Calculated properties

Q: What does DFT (r2SCAN) give for Ba3Cu2P4 [C2/m]?
A: The nearest-neighbour bond length d(Cu–P) is 2.31 Å, the nearest-neighbour bond length d(Ba–Cu) is 3.26 Å and the nearest-neighbour bond length d(Ba–P) is 3.28 Å.

Task: estimate the r2SCAN shifted to the HSE06 gap result for Ce2AuP2O [P-1].
Answer: refractive index n for 589 nm light polarised at 42° to the c axis 3.68, refractive index at 589 nm for light polarized at 50° to b 3.91 and index of refraction at 5° to the a-axis for a wavelength of 589 nm 4.27

Q: What does DFT (r2SCAN) give for VFe2Pt [P4/mmm]?
A: The electric field gradient V_zz at V is 1.34 ×10²¹ V/m², the asymmetry parameter η of the V EFG tensor is 0.00, the magnitude of the V quadrupole coupling constant is 1.68 MHz, the highest zero-field quadrupole resonance frequency of the V nuclei is 0.360 MHz, the electric field gradient V_zz at Fe is 1.78 ×10²¹ V/m² and the asymmetry parameter η of the Fe EFG tensor is 0.32.

Task: estimate the DFT (r2SCAN) result for CrPd4Pt3 [Immm].
Answer: elastic modulus c44 81.4 GPa, elastic modulus c55 93.0 GPa and elastic modulus c66 84.9 GPa

Task: estimate the r2SCAN+rVV10 result for Cs2Cu2Te3 [P-1].
Answer: electron effective mass m_n* (density of states) 0.97 m_e, conduction band effective density of states N_c at 300 K 2.4e+19 cm^-3, energy difference between the first and second conduction bands 1.73 eV, m_h 1.4 m_e, density of states effective mass of holes 3.0 m_e and effective density of states in the valence band at 300 K 1.3e+20 cm^-3

Task: estimate the DFT (r2SCAN) result for the 237Np Mössbauer spectrum of Na4NpS5 [I4/m].
Answer: Np isomer shift δ (vs. NpAl2) -32 mm/s

Task: estimate the r2SCAN+rVV10 result for Tl5PSe4Br2 [Amm2].
Answer: E_form -0.5 eV atom⁻¹

Task: estimate the DFT (r2SCAN) result for ErFe2Si2 [I4/mmm].
Answer: electric field gradient V_zz at Fe -0.83 ×10²¹ V/m², asymmetry parameter η of the Fe EFG tensor 0.00, electric field gradient V_zz at Si 1.26 ×10²¹ V/m² and asymmetry parameter η of the Si EFG tensor 0.00

Q: What does DFT (r2SCAN) give for V4Rh3Ir [Pmc21]?
A: The E_form is -0.5 eV atom⁻¹.

Q: What does DFT (r2SCAN) give for Sr3Pt3In [C2/m]?
A: The DOS at E_F with SOC is 0.37 per eV per atom.

Task: estimate the DFT (r2SCAN) result for Mg4Ni5Sb4 [R3m].
Answer: ε_2 at 3 eV excluding the intraband (Drude) term 17 and ε_2 at 5 eV excluding the intraband (Drude) term 9.4

Task: estimate the DFT (r2SCAN) result for EuZnSbF [P4/nmm].
Answer: E_form -1.9 eV atom⁻¹

Q: What does DFT (r2SCAN) give for Pt5Sn [R32]?
A: The free-carrier plasma frequency is 4.94 eV, the v_F,rms is 4.68 ×10⁵ m/s, the ρ_0λ product is 9.77 ×10⁻¹⁶ Ω m², the plasma frequency along the direction where it is lowest is 4.19 eV, the Drude plasma energy (maximum over directions) is 5.27 eV and the product of bulk resistivity and mean free path (ρ_0λ) along the optimal axis is 8.81 ×10⁻¹⁶ Ω m².

Task: estimate the DFT (r2SCAN) result for FeIr5 [P4/mmm].
Answer: mean Bader charge on iron atoms 0.72 e and mean Bader charge on iridium atoms -0.14 e

Q: What does hybrid DFT (HSE06) give for CaPdTeO6 [P-31c]?
A: The calculated minimum vertical gap between the valence and conduction bands is 3.60 eV, the calculated fundamental gap including spin–orbit effects is 3.59 eV and the calculated smallest direct gap including spin–orbit coupling (SOC) is 3.59 eV.

Task: estimate the r2SCAN+U result for Na2CeCrF8 [P-1].
Answer: magnetic moment on the cerium atom 0.93 μ_B and magnetic moment on the chromium atom 2.40 μ_B

Q: What does DFT (r2SCAN) give for Sr3Ga3Ge2SbO14 [P321]?
A: The 4p orbital population per Ge atom (occupied states) is 1.0, the centre of gravity of the occupied Ge 4p states with respect to the top of the valence band is -3.37 eV, the 5s orbital population per Sb atom (occupied states) is 0.7, the centre of gravity of the occupied Sb 5s states with respect to the top of the valence band is -7.31 eV, the 5p orbital population per Sb atom (occupied states) is 1.1 and the centre of gravity of the occupied Sb 5p states with respect to the top of the valence band is -3.89 eV.

Task: estimate the DFT (r2SCAN) result for Ta4AuZnC2 [P-6m2].
Answer: 2p orbital population per C atom (occupied states) 3.3 and occupied C 2p band center relative to the Fermi level -5.18 eV

Q: What does DFT (r2SCAN) give for HfPdAl2 [P4/mmm]?
A: The optical absorption per unit volume of a small spherical particle in water between 400 and 700 nm is 17 μm²/μm³ and the optical absorption per unit volume of a small spherical particle in water between 700 and 1350 nm is 5.0 μm²/μm³.

Task: estimate the r2SCAN shifted to the HSE06 gap result for K4V2O3(SO4)4 [P-1].
Answer: direct absorption edge (α = 1 μm⁻¹) 3.45 eV, calculated E_onset − E_g 0.01 eV, direct absorption edge (α = 10 μm⁻¹) 3.88 eV, 589 nm absorption coefficient due to k-conserving transitions 0.00 per μm and ideal solar cell efficiency for a 0.5 μm thick absorber with direct absorption only 1.1 %

Task: estimate the DFT (r2SCAN) result for RbSrSiO3(OH) [P21].
Answer: E above hull 24 meV atom⁻¹, crystal binding energy relative to isolated atoms 5.18 eV atom⁻¹ and calculated density 3.83 g/cm³

Task: estimate the DFT (r2SCAN) result for Ba3CaLa2Cu6O13 [Cm].
Answer: a-axis hole effective mass 0.74 m_e, m_h* (∥ b) 1.1 m_e and m_h* (⊥ ab plane) 20 m_e

Task: estimate the DFT (r2SCAN) result for SrAg2 [Imma].
Answer: DOS at the Fermi level 0.35 per eV per atom

Q: What does r2SCAN+rVV10 give for C11H12OS2 [P-1]?
A: The m_e* is 12.00 m_e.

Task: estimate the r2SCAN+rVV10 shifted to the HSE06 gap result for C10H16ClNO4 [P21/m].
Answer: direct absorption edge (α = 1 μm⁻¹) 5.29 eV, calculated E_onset − E_g 0.10 eV, direct absorption edge (α = 10 μm⁻¹) 5.34 eV, 589 nm absorption coefficient due to k-conserving transitions 0.00 per μm and ideal solar cell efficiency for a 0.5 μm thick absorber with direct absorption only 0.0 %

Task: estimate the DFT (r2SCAN) result for SrZrZn4 [P6/mmm].
Answer: magnitude of the Zr quadrupole coupling constant 3.98 MHz, highest zero-field quadrupole resonance frequency of the Zr nuclei 1.20 MHz, electric field gradient V_zz at Zn 6.35 ×10²¹ V/m², asymmetry parameter η of the Zn EFG tensor 0.00, magnitude of the Zn quadrupole coupling constant 18.7 MHz and highest zero-field quadrupole resonance frequency of the Zn nuclei 5.62 MHz

Q: What does DFT (r2SCAN) give for PbTm2S4 [Pnma]?
A: The electric field gradient V_zz at Pb is -3.37 ×10²¹ V/m² and the asymmetry parameter η of the Pb EFG tensor is 0.91.

Q: What does r2SCAN+rVV10 give for KAgAl2Cl8 [R-3]?
A: The electron effective mass m_n* (density of states) is 0.48 m_e, the conduction band effective density of states N_c at 300 K is 8.3e+18 cm^-3, the energy difference between the first and second conduction bands is 1.82 eV, the m_h is 7.6 m_e, the density of states effective mass of holes is 12 m_e and the effective density of states in the valence band at 300 K is 1.1e+21 cm^-3.

Task: estimate the r2SCAN+rVV10 result for Y4SnSbN [Cmcm].
Answer: electric field gradient V_zz at Sn -4.07 ×10²¹ V/m², asymmetry parameter η of the Sn EFG tensor 0.08, electric field gradient V_zz at Sb -4.60 ×10²¹ V/m², asymmetry parameter η of the Sb EFG tensor 0.11, magnitude of the Sb quadrupole coupling constant 60.3 MHz and highest zero-field quadrupole resonance frequency of the Sb nuclei 18.1 MHz

Q: What does DFT (r2SCAN) give for Sr2Pt3ZnAs4 [P-4m2]?
A: The magnitude of the Zn quadrupole coupling constant is 2.36 MHz and the highest zero-field quadrupole resonance frequency of the Zn nuclei is 0.707 MHz.

Q: What does r2SCAN+rVV10 give for C8H16N6S2 [C2/c]?
A: The energy separation between the two highest valence bands is 0.00 eV.

Q: What does DFT (r2SCAN) give for TiCr2Si6 [C222]?
A: The 3d-projected local density of states at the Fermi level per eV per titanium atom is 0.47, the 3d-projected local density of states at the Fermi level per eV per chromium atom is 0.67 and the 3p-projected local density of states at the Fermi level per eV per silicon atom is 0.051.